Computed values

r2SCAN predicts that rhombohedral Co3Lu (R-3m) has a volume per atom of 14.0 Å3/atom.
r2SCAN gives cubic BaKP (F-43m) a net magnetization of 0.00 μ_B/atom.
r²SCAN+U+rVV10 fit to orders, Monte Carlo predicts that Rb2MnICl3 (I4mm) has a T_N (fit to magnetic configurations) of 37 K.
r²SCAN+D4 gives HPO3 (C2221) an enthalpy of formation of -1.89 eV per atom. Measurements on HPO3 (phase not stated) find a formation enthalpy of -948.5 kJ/mol (single crystal, 298.15 K, relative to white phosphorus).
r2SCAN predicts that tetragonal WTl4O5 (I4) (nonmagnetic calculation) has a volume per atom of 18.2 Å3/atom.
r2SCAN gives AgCN (R3m) a total (electronic + ionic) dielectric constant of 4.9. Measurements on it find a static permittivity of 5.6 (293 K).
r2SCAN predicts that tetragonal In2CdLiP3 (I-4m2) has an enthalpy of formation of -0.41 eV per atom.
PBEsol gives Mn7Be4Si10 (I4/mmm) a volume per atom of 10.5 Å3/atom.
r2SCAN predicts that MnMoCl6 (C2) has a ρ_calc of 2.96 g cm⁻³, an energy above the convex hull of competing phases of -8 meV per atom and a cohesive energy of 3.39 eV per atom.
r2SCAN predicts that orthorhombic CoVP (Pnma) has a site magnetic moment (max.) of 1.23 Bohr magnetons, a magnetization of 0.00 T, an absolute DOS spin polarization at EF of 0.0 % and an E(lowest non-FM order) − E(FM) of -32.6 meV per magnetic atom.
r2SCAN predicts that orthorhombic CoFeO5P (Imma) has an enthalpy of formation of -1.89 eV per atom.
HSE06 predicts that monoclinic Ta2La2O7Br2 (C2/m) has a net magnetization of 0.00 μ_B/atom.
r2SCAN gives antiperovskite manganese copper nitride a K0 of 132 GPa.
r2SCAN gives monoclinic AgFeO5S (C2/c) a ρ_calc of 4.81 g cm⁻³, an energy above the convex hull of competing phases of 55 meV per atom and a cohesive energy of 4.35 eV per atom.
r2SCAN predicts that hexagonal Ni9Mn3Cr2P7 (P-6) (remark: the magnetic order is undecided) has a net magnetization of 0.50 μ_B/atom.
PBE gives cubic Sc3GeO (Pm-3m) a ρ_calc of 4.52 g cm⁻³, an energy above the convex hull of competing phases of 130 meV per atom, a cohesive energy of 5.35 eV per atom and a total density of states (TDOS) at EF of 0.99 per eV per atom.